Task: estimate the r2SCAN molecular dynamics result for a recoil event initiated on the nitrogen sublattice of GaN (gallium(III) nitride) [P6₃mc, no. 186] (B4 (wurtzite) structure, knock-on atom with 4 bonds to Ga, 192-atom box at 0 K, knock-on direction [-0.79 -0.21 1 -0.34], 40° from aiming at a first neighbour, Ga atom at forward distance 1.5 Å and lateral offset 1.2 Å, one simulation with 42.8 eV initial kinetic energy).
Answer: PKA displacement magnitude Δr(t = 2.32 fs) 0.56 Å, PKA displacement magnitude Δr(t = 3.73 fs) 0.88 Å, PKA displacement magnitude Δr(t = 5.2 fs) 1.18 Å, PKA displacement magnitude Δr(t = 7.88 fs) 1.71 Å, PKA displacement magnitude Δr(t = 11.75 fs) 2.45 Å and PKA displacement magnitude Δr(t = 17.07 fs) 2.96 Å

Q: What does DFT-HSE06 give for the Sb_Se defect in ordered Mg₀.₁₂₅Zn₀.₈₇₅Se [F4̄3m, no. 216] (ordered-alloy host, Wyckoff position 16e, coordinated by 4 Zn atoms (mean bond length 2.47 Å))?
A: The dNN(Sb–Zn) at q = -1 is 2.52 Å and the magnitude of the Sb displacement from its lattice site for defect charge -1 is 0.01 Å.

Q: What does ωB97M-V/C-PCM//B3LYP-D4 give for the aqueous etch step in which the Si-O bond of the Ga-silicate cluster SiF₃-OGa(OH)₂(H₂O) is acid-hydrolyzed with H₃O⁺ (with 3 extra explicit water molecules and 1 M etchant, via an associative route) (remark: this method missed its lab check; in ωB97M-V/SMD it lies below a neighboring minimum, so is no barrier from that side; includes the metal's uptake of water; the metal may hold too few waters; forms with a further bridge, which can be much lower, were left out)?
A: The Gibbs free energy of the second transition state (H transfer) relative to the separated reactants at 25 °C is -0.9 kJ mol⁻¹.

Q: What does HSE06 ΔSCF give for a Si atom (bonded to 3 O at 1.65 to 1.68 Å and 1 Si at 2.38 Å; 1.3 Å from the defect's centre; 1.5 Å into the amorphous SiO2 from the interface) at an O vacancy (charge -1; spin moment 1 μB; 0.4 Å into the amorphous SiO2 from the interface) in a stack of Si₃N₄ capped with SiO₂ (remark: atoms' shifts narrowly missed their lab check; one small model of the interface; the mean of any spin-split line; the carrier is trapped on other atoms nearby; the frozen core made Si's shifts 12% too large in test molecules; includes this model's interface dipole)?
A: The Si 2p XPS peak shift toward higher binding energy from the average position inside the amorphous Si₃N₄ before the defect is introduced is 0.37 eV.

Task: estimate the optB88-vdW//rev-vdW-DF2 result for CH₂C(O)CHCCH on Al/Ru-terminated RuAl(110) (remark: the same calculation in rev-vdW-DF2 missed its lab check).
Answer: formation energy referenced to gas-phase CH₄, H₂O and H₂ 4.82 eV

Q: What does r2SCAN+rVV10 give for AlN(101̄0) with one NH₂ on each top Al and one H on each top N, after 2.2 NH₂ per nm² are replaced by Br (surface area of 0.93 nm² per cell)?
A: The highest occupied state of the slab's upper half relative to the vacuum level is -5.96 eV and the LUMO energy of the top half of the slab with respect to the vacuum level is -1.59 eV.

Task: estimate the PBEsol on r2SCAN+rVV10 geometries result for a free-standing (111) film of 5 cation layers cut from non-polar orthorhombic (Pbcn) HfO2 (indexed on a 4.9 × 5.7 × 5.2 Å cell, bare) (remark: not checked against measurements; it may have no barrier to the lower form; only metastable).
Answer: surface energy per unit area (mean of both faces) 1.37 J m-2, total energy relative to the bulk m-phase (P21/c) 544.9 meV per cation and vacuum-level difference ΔE_vac between the two sides (absolute value) 0.00 eV

Q: What does HSE06 on r2SCAN geometries give for a Zn atom (with a share of the trapped electrons; neighbours O at 1.99, 2.05 and 2.10 Å; nearest metal Zn at 2.61 Å; 1.9 Å from the defect) at an O vacancy holding one H (charge -1; as H on metal; the missing O was bonded to 4 Zn; nearest metals Zn at 1.9 Å, Zn at 2.0 Å, Zn at 2.1 Å, Zn at 2.2 Å and Zn at 3.4 Å) in gallium zinc oxide (amorphous, 1 Ga per 5 Zn) (remark: such values missed their lab check; a learned potential made the glass; it may ionize in a larger cell; metals trap two of the electrons, and in HSE06 such forms are almost never as stable as charge +1)?
A: The zinc-67 quadrupolar coupling C_Q is 11.8 MHz and the quadrupolar asymmetry parameter ηQ is 0.85.

Q: What does HSE06 on r2SCAN geometries give for substitutional Ga on the In site at the P-core 30° Shockley partial in InP (indium(III) phosphide) [F4̄3m, no. 216] (Burgers vector 1/6⟨112⟩, line along ⟨110⟩, glide plane (111), core structure: glide set, with its core atoms paired along the line, one defect per 16.7 Å of line) (remark: not checked against measurements)?
A: The most stable charge state at the dislocation core with the Fermi level at mid-gap is 0.00 e and the most stable charge state in the bulk with the Fermi level at mid-gap is 0.00 e.

Task: estimate the r2SCAN with HSE06 band edges result for N on O's site in cubic La2O3 [Ia-3] (remark: this method missed its lab check on levels).
Answer: ZPL (e⁻ capture at q = 0) 2.73 eV, structural relaxation energy after a defect of charge 0 captures an electron 0.91 eV, mean phonon energy of the q → q − 1 electron-capture transition with q = 0 45 meV, Huang–Rhys factor (lower bound) for electron capture in the 0 charge state 20.2, classical NMP barrier (e⁻ capture, initial charge state 0) 0.91 eV and photoluminescence linewidth at 300 K for recombination of a conduction-band electron with the defect in charge state 0 0.57 eV

Q: What does binary-encounter-Bethe (BEB) theory on Hartree-Fock orbitals with an ωB97M-V threshold give for gaseous BCl2(OSiH3) (name: dichloro(siloxy)borane) (remark: this method missed its lab check)?
A: The maximum total electron-impact ionization cross section is 12.4 Å².

Q: What does ωB97M-V/C-PCM//B3LYP-D4 give for Si(CH₃)₃(OSi(OH)₃) + HF → Si(OH)(CH₃)₃ + SiF(OH)₃ (in water) (1 M undissociated species in pure water, implicit solvent only) (remark: checked against only a few measurements)?
A: The ΔG at 25 °C is -26.0 kJ mol⁻¹.

Q: What does DFT-r2SCAN give for a Zn atom (with a share of the trapped electrons; neighbours O at 1.97, 2.00 and 2.07 Å; nearest metal Zn at 2.51 Å; 1.81 Å from the defect) at an O vacancy (charge 0; the missing O was bonded to 4 Zn; nearest metals Zn at 1.6 Å, Zn at 1.8 Å, Zn at 1.8 Å, Zn at 2.2 Å and Zn at 2.7 Å) in indium zinc oxide (amorphous, 1 In per 5 Zn) (remark: such values missed their lab check; a learned potential made the glass; it may ionize in a larger cell)?
A: The zinc-67 quadrupolar coupling C_Q is 10.0 MHz and the quadrupolar asymmetry parameter ηQ is 0.56.

Task: estimate the DFT-r2SCAN result for oxygen interstitial near the heterointerface of an amorphous HfO₂ film on amorphous In₂O₃ (1.7 Å into the amorphous HfO2 from interface 2, bonded to 2 In + 1 O at charge +2, bonded to 2 Hf + 1 In at charge -2) (remark: one site in one model; includes a wider rearrangement of the stack; the defect moves or rebonds away from this site; not converged with the cell's size; the same calculation in HSE06 missed its lab check).
Answer: Et − Ev (0/-2), a-In₂O₃ 0.91 eV

Task: estimate the DFT-HSE06 result for the Cu_Ge defect in rutile germanium oxide (charge -2, spin 1/2, about C2h symmetry, nucleus: Cu with 6 O at 1.95 to 2.05 Å, part of the defect and with the most spin) (remark: transition-metal guests' couplings missed their lab check; much of the isotropic part may be the PAW potential's error; the orbital term is left out, and may be large).
Answer: ⁶³Cu isotropic hyperfine constant -243 MHz

Q: What does r2SCAN+rVV10 give for layered hexagonal GaN co-doped with 12.5 cat% Sr and 12.5 cat% Hf, held flat (fully relaxed Ga₃₆Sr₆Hf₆N₄₈ supercell, one special quasi-random structure)?
A: The effective coordination number (ECN) of Ga is 3.6, the average bond length of Ga is 1.968 Å, the effective coordination number (ECN) of Hf is 4.6, the average bond length of Hf is 2.106 Å, the effective coordination number (ECN) of Sr is 4.7 and the average bond length of Sr is 2.404 Å.